Calculated properties

At the binary-encounter-Bethe (BEB) theory on G0W0 levels//ωB97X-D3(BJ) level, gaseous VCl3(NiPr2) (name: trichloro(diisopropylamido)vanadium) (remark: not checked against measurements) shows a total electron ionization cross section at 10 eV of 0.0787 Å², a total electron ionization cross section at 12 eV of 0.674 Å², a total electron ionization cross section at 15 eV of 4.27 Å², a total electron ionization cross section at 20 eV of 11.9 Å², a total electron ionization cross section at 30 eV of 22.6 Å² and a total electron ionization cross section at 50 eV of 31.3 Å². According to LDA on r²SCAN+rVV10 geometries, a short-circuited Mo(110)/HfO2(001)/Mo(110) capacitor with a polar Pca2_1 film (8 cation planes thick, bcc Mo strained to fit the film, abrupt single-domain model, polarization counted from cubic fluorite, with 1 O added for each outermost cation at its top interface, polarized toward the top interface) (remark: not checked against measurements) has a change in electron barrier height at the top interface relative to the stoichiometric interface of -0.43 eV. According to HSE06, the C–Zr complex (C_{O}–Zr_{Al}) in alpha-Al2O3 (space group R-3c, No. 167) (charge 0, spin 1/2, about C1 symmetry, nucleus: Al with 6 O at 1.85 to 1.98 Å, 4.56 Å from the atom with the most spin) has a ²⁷Al nuclear quadrupole coupling constant (NQCC) of 2.17 MHz, an asymmetry parameter of the electric-field-gradient (EFG) tensor of 0.45, a local spin population from Voronoi analysis of 0.003 electrons, an atomic s spin population ρs (PAW sphere) of 0.001 electrons, an atomic p spin population ρp (PAW sphere) of 0.001 electrons and an atomic d spin population ρd (PAW sphere) of 0.001 electrons. According to PBEsol, P42/nmc-phase ZrO2 whose cation sites are 6.25% Nd and whose O sites are 1.56% vacant, the vacancies compensating the dopant (epitaxially strained to the (111) plane of the polar phase at -2% biaxial strain, in its own lowest-energy orientation, single Zr30Nd2O63 SQS) (remark: not checked against measurements; the tetragonal cell is distorted, and is tetragonal only on average) has an average high-frequency dielectric constant ε∞ of 5.51. At the r2SCAN level, an unsupported (10-10) film with a thickness of 0.48 nm, made of Re (space group P6_3/mmc, No. 194) (film of 4 atomic layers, two Re-terminated surfaces cut 0.80 Å above the underlying layer, conduction along [1-210] at 300 K, site-projected using atomic spheres) shows a proportion of the total ballistic conductance G_bal in atomic plane 1, counting from the top of 30.1 % and a proportion of the total ballistic conductance G_bal in atomic plane 2, counting from the top of 19.9 %. At the LDA on r²SCAN+rVV10 geometries level, a short-circuited Ru(0001)/Hf0.5Zr0.5O2(111)/Ru(0001) capacitor with a polar Pca2_1 film (6 cation planes thick, ordered alloy, hcp Ru strained to fit the film, abrupt single-domain model, polarization counted from cubic fluorite, with Sn in place of all the outermost cations at its top interface) (remark: not checked against measurements) shows a Δ[(φn,top + φn,bottom)/2] between polarization states (up − down) of -0.26 eV and an energy difference between polarization states (up minus down) of -0.43 J m-2. At the RPBE level, the Si dangling bond with one Ge and two O back-bonds close to the interface between a SiO2 overlayer and Ge(001) (1.1 Å into the amorphous SiO2 from interface 2, total charge 0, reaction: Si• + NH3 → Si-NH2 + H) (remark: one path at one site in one model; the bonds that change differ from those named; the released atom ends up bonded, not free; not checked against measurements) shows an ETS relative to neutral DB + NH3(g) of 0.85 eV. According to rev-vdW-DF2, the band of the bend of OH bonded to Si (the higher in wavenumber of 2 such; one mode per cell) at the reacting site after the step O-H* + SiMe3Cl → O-SiMe3* + HCl on amorphous SiO2 with a surface OH density of 4.1 nm⁻² (1.5 nm² per periodic cell) (remark: such values missed their lab check in r2SCAN+rVV10; one small patch, and a learned potential made the glass; the product may have lower forms) has a harmonic wavenumber of 1150 cm^-1. At the r2SCAN level, an added nitrogen atom in amorphous Ta50N32O18 (single cell, bottleneck of the minimum-barrier percolating pathway, d(Ta) = 1.95, 1.96, 2.02, 2.15 Å, no zero-point correction) (remark: not checked against measurements; exchange with the host's own atoms wasn't searched, and may be easier; for H in metallic glasses such barriers are mostly above the measured ones; a learned potential made the glass) shows an Ea for permeation from N2(g) per atom of 0.65 eV. According to r²SCAN+rVV10//rev-vdW-DF2, CH2CH(CH2)O(ads) → CH2CH(CH)O(ads) + H(ads) on the Pt(111) surface (remark: the same calculation in rev-vdW-DF2 missed its lab check) has a reaction barrier measured from the adsorbed reactant of 1.00 eV. At the harmonic transition-state theory on RPBE//rev-vdW-DF2 level, the reaction CH3CH(CH3)OH* → CH3CH(CH3)O* + H* on Ru(0001) precovered with 2.9 TMM per nm² (1.02 nm² cell, tmm: trimethylenemethane) (remark: may be too fast, as any rise to the separated fragments isn't counted) shows a log₁₀ of the reaction probability per gas-surface collision at 300 °C, without blocking by the layer of -24.1. According to PBEsol ΔSCF on r²SCAN+rVV10 geometries, a surface W atom (bonded to 10 W, and to 2 Si of the adsorbate; 0.1 Å above the adsorbate-free surface's top heavy atom) beside intact adsorbed Si2H6 on clean W(110) (at a coverage of 0.88/nm²) (remark: its lab check passed, but had no case like this; partly dissociated, with a bond stretched by over 18%; at best metastable, as a reacted form is lower) has a W 4f7/2 binding energy (referenced to the Fermi level, calibrated to one measured line) of 31.14 eV and a ΔEB(W 4f7/2) relative to the substrate line of -0.26 eV.